Simulation summary

Q: What does HSE06 on r2SCAN geometries give for the 24 Zn atoms in amorphous InGaZnO4 of low density (5.53 g/cm³) (defect-free, quenched sample 1) (remark: such values missed their lab check; a learned potential made the glass)?
A: The average magnitude of the ⁶⁷Zn quadrupole coupling constant C_Q over all Zn atoms is 21.9 MHz, the ⟨abs(C_Q)⟩ of ⁶⁷Zn over the 20 sites with 4 Zn–O bonds each is 22.3 MHz and the ⟨abs(C_Q)⟩ of ⁶⁷Zn over the 4 sites with 5 Zn–O bonds each is 19.9 MHz.

Q: What does LAK on r2SCAN geometries give for the 24 Zn atoms in amorphous indium zinc oxide with an atomic In:Zn ratio of 2:1 (quenched, defect-free, sample ID 2) (remark: such values missed their lab check; a learned potential made the glass)?
A: The average magnitude of the ⁶⁷Zn quadrupole coupling constant C_Q over all Zn atoms is 20.0 MHz, the ⟨abs(C_Q)⟩ of ⁶⁷Zn over the 21 sites with 4 Zn–O bonds each is 21.4 MHz and the ⟨abs(C_Q)⟩ of ⁶⁷Zn over the 3 sites with 5 Zn–O bonds each is 10.3 MHz.

Q: What does HSE06 on r2SCAN geometries give for the 12 Zn atoms in amorphous Ga-Zn oxide (Ga:Zn = 5:1) (defect-free, quenched sample 1) (remark: such values missed their lab check; a learned potential made the glass)?
A: The average magnitude of the ⁶⁷Zn quadrupole coupling constant C_Q over all Zn atoms is 21.8 MHz, the ⟨abs(C_Q)⟩ of ⁶⁷Zn over the 7 sites with 4 Zn–O bonds each is 24.3 MHz and the ⟨abs(C_Q)⟩ of ⁶⁷Zn over the 5 sites with 5 Zn–O bonds each is 18.4 MHz.

Task: estimate the HSE06 on r2SCAN geometries result for the 24 Zn atoms in amorphous InGaZnO_x (In/Ga/Zn molar ratio 5/1/3) (quenched, defect-free, sample ID 1) (remark: such values missed their lab check; a learned potential made the glass).
Answer: average magnitude of the ⁶⁷Zn quadrupole coupling constant C_Q over all Zn atoms 21.8 MHz, ⟨abs(C_Q)⟩ of ⁶⁷Zn over the 17 sites with 4 Zn–O bonds each 21.5 MHz and ⟨abs(C_Q)⟩ of ⁶⁷Zn over the 5 sites with 5 Zn–O bonds each 19.3 MHz

Q: What does r2SCAN with semicore states give for the 14 Zn atoms in amorphous In-Ga-Zn oxide (In:Ga:Zn = 2:2:1) (defect-free, quenched sample 8) (remark: such values missed their lab check; a learned potential made the glass)?
A: The average magnitude of the ⁶⁷Zn quadrupole coupling constant C_Q over all Zn atoms is 22.6 MHz, the ⟨abs(C_Q)⟩ of ⁶⁷Zn over the 11 sites with 4 Zn–O bonds each is 22.2 MHz and the ⟨abs(C_Q)⟩ of ⁶⁷Zn over the 3 sites with 5 Zn–O bonds each is 24.0 MHz.

Task: estimate the DFT (r2SCAN) result for the 12 Zn atoms in amorphous In-Ga-Zn oxide (In:Ga:Zn = 3:2:1) (defect-free, quenched sample 2) (remark: such values missed their lab check; a learned potential made the glass).
Answer: average magnitude of the ⁶⁷Zn quadrupole coupling constant C_Q over all Zn atoms 21.7 MHz, ⟨abs(C_Q)⟩ of ⁶⁷Zn over the 8 sites with 4 Zn–O bonds each 22.3 MHz and ⟨abs(C_Q)⟩ of ⁶⁷Zn over the 4 sites with 5 Zn–O bonds each 20.4 MHz

Q: What does HSE06 on r2SCAN geometries give for the 18 Zn atoms in amorphous InGaZnO_x (In/Ga/Zn molar ratio 2/1/1) (quenched, defect-free, sample ID 6) (remark: such values missed their lab check; a learned potential made the glass)?
A: The average magnitude of the ⁶⁷Zn quadrupole coupling constant C_Q over all Zn atoms is 25.2 MHz, the ⟨abs(C_Q)⟩ of ⁶⁷Zn over the 13 sites with 4 Zn–O bonds each is 26.6 MHz and the ⟨abs(C_Q)⟩ of ⁶⁷Zn over the 4 sites with 5 Zn–O bonds each is 13.6 MHz.

Task: estimate the HSE06 on r2SCAN geometries result for amorphous indium zinc oxide with an atomic In:Zn ratio of 1:3 (no defects) (remark: such values missed their lab check; a learned potential made the glass).
Answer: mean size of the quadrupole coupling C_Q of ⁶⁷Zn (highest of 4 quenched samples) 21.7 MHz and scatter (1σ) of the mean size of the quadrupole coupling C_Q of ⁶⁷Zn (over 4 quenched samples) 0.6 MHz

Task: estimate the HSE06 on r2SCAN geometries result for the 24 Zn atoms in amorphous InGaZnO_x (In/Ga/Zn molar ratio 3/1/2) (quenched, defect-free, sample ID 7) (remark: such values missed their lab check; a learned potential made the glass).
Answer: average magnitude of the ⁶⁷Zn quadrupole coupling constant C_Q over all Zn atoms 21.4 MHz, ⟨abs(C_Q)⟩ of ⁶⁷Zn over the 18 sites with 4 Zn–O bonds each 20.5 MHz and ⟨abs(C_Q)⟩ of ⁶⁷Zn over the 5 sites with 5 Zn–O bonds each 19.4 MHz

Q: What does HSE06 on r2SCAN geometries give for amorphous In-Ga-Zn oxide (In:Ga:Zn = 1:2:1) (defect-free) (remark: such values missed their lab check; a learned potential made the glass)?
A: The mean size of the quadrupole coupling C_Q of ⁶⁷Zn (highest of 4 quenched samples) is 25.6 MHz, the scatter (1σ) of the mean size of the quadrupole coupling C_Q of ⁶⁷Zn (over 4 quenched samples) is 1.6 MHz, the mean size of the quadrupole coupling C_Q of ⁷¹Ga (mean over 4 quenched samples) is 17.1 MHz, the mean size of the quadrupole coupling C_Q of ⁷¹Ga (lowest of 4 quenched samples) is 16.1 MHz, the mean size of the quadrupole coupling C_Q of ⁷¹Ga (highest of 4 quenched samples) is 18.0 MHz and the scatter (1σ) of the mean size of the quadrupole coupling C_Q of ⁷¹Ga (over 4 quenched samples) is 0.9 MHz.

Task: estimate the r2SCAN with semicore states result for the 48 Zn atoms in amorphous indium zinc oxide with an atomic In:Zn ratio of 1:2 (quenched, defect-free, sample ID 2) (remark: such values missed their lab check; a learned potential made the glass).
Answer: average magnitude of the ⁶⁷Zn quadrupole coupling constant C_Q over all Zn atoms 22.9 MHz, ⟨abs(C_Q)⟩ of ⁶⁷Zn over the 39 sites with 4 Zn–O bonds each 23.0 MHz and ⟨abs(C_Q)⟩ of ⁶⁷Zn over the 7 sites with 5 Zn–O bonds each 13.8 MHz

Q: What does LAK on r2SCAN geometries give for the 24 Zn atoms in amorphous In-Ga-Zn oxide (In:Ga:Zn = 1:3:2) (defect-free, quenched sample 3) (remark: such values missed their lab check; a learned potential made the glass)?
A: The average magnitude of the ⁶⁷Zn quadrupole coupling constant C_Q over all Zn atoms is 22.8 MHz, the ⟨abs(C_Q)⟩ of ⁶⁷Zn over the 15 sites with 4 Zn–O bonds each is 21.8 MHz and the ⟨abs(C_Q)⟩ of ⁶⁷Zn over the 7 sites with 5 Zn–O bonds each is 17.5 MHz.

Task: estimate the LAK on r2SCAN geometries result for the 60 Zn atoms in amorphous gallium zinc oxide with an atomic Ga:Zn ratio of 1:5 (quenched, defect-free, sample ID 2) (remark: such values missed their lab check; a learned potential made the glass).
Answer: average magnitude of the ⁶⁷Zn quadrupole coupling constant C_Q over all Zn atoms 22.8 MHz, ⟨abs(C_Q)⟩ of ⁶⁷Zn over the 4 sites with 3 Zn–O bonds each 54.3 MHz, ⟨abs(C_Q)⟩ of ⁶⁷Zn over the 50 sites with 4 Zn–O bonds each 21.0 MHz and ⟨abs(C_Q)⟩ of ⁶⁷Zn over the 6 sites with 5 Zn–O bonds each 16.8 MHz

Task: estimate the DFT (r2SCAN) result for the 14 Zn atoms in amorphous InGaZnO_x (In/Ga/Zn molar ratio 3/1/1) (quenched, defect-free, sample ID 4) (remark: such values missed their lab check; a learned potential made the glass).
Answer: average magnitude of the ⁶⁷Zn quadrupole coupling constant C_Q over all Zn atoms 19.4 MHz, ⟨abs(C_Q)⟩ of ⁶⁷Zn over the 10 sites with 4 Zn–O bonds each 20.0 MHz and ⟨abs(C_Q)⟩ of ⁶⁷Zn over the 4 sites with 5 Zn–O bonds each 17.8 MHz

Q: What does LAK on r2SCAN geometries give for the 36 Zn atoms in amorphous InGaZnO_x (In/Ga/Zn molar ratio 1/1/2) (quenched, defect-free, sample ID 6) (remark: such values missed their lab check; a learned potential made the glass)?
A: The average magnitude of the ⁶⁷Zn quadrupole coupling constant C_Q over all Zn atoms is 21.9 MHz, the ⟨abs(C_Q)⟩ of ⁶⁷Zn over the 29 sites with 4 Zn–O bonds each is 22.4 MHz and the ⟨abs(C_Q)⟩ of ⁶⁷Zn over the 7 sites with 5 Zn–O bonds each is 19.8 MHz.

Task: estimate the LAK on r2SCAN geometries result for the 36 Zn atoms in amorphous InGaZnO_x (In/Ga/Zn molar ratio 2/1/3) (quenched, defect-free, sample ID 1) (remark: such values missed their lab check; a learned potential made the glass).
Answer: average magnitude of the ⁶⁷Zn quadrupole coupling constant C_Q over all Zn atoms 23.5 MHz, ⟨abs(C_Q)⟩ of ⁶⁷Zn over the 30 sites with 4 Zn–O bonds each 21.9 MHz and ⟨abs(C_Q)⟩ of ⁶⁷Zn over the 4 sites with 5 Zn–O bonds each 22.7 MHz

Task: estimate the r2SCAN with semicore states result for the 24 Zn atoms in amorphous InGaZnO_x (In/Ga/Zn molar ratio 4/2/3) (quenched, defect-free, sample ID 2) (remark: such values missed their lab check; a learned potential made the glass).
Answer: average magnitude of the ⁶⁷Zn quadrupole coupling constant C_Q over all Zn atoms 20.3 MHz, ⟨abs(C_Q)⟩ of ⁶⁷Zn over the 18 sites with 4 Zn–O bonds each 22.8 MHz and ⟨abs(C_Q)⟩ of ⁶⁷Zn over the 6 sites with 5 Zn–O bonds each 13.1 MHz